DFT results

Calculations on Al3As5BGa [#160] with GGA-PBEsol yield a cell volume per atom of 21 Å^3/atom.